DFT-PBEsol run on Ba2CaWO6 (space group Fm-3m) finished: static εr = 42.7
BEEF-vdW run on MgYCuGa (space group F-43m) finished: atomic volume = 19.6 Å³/atom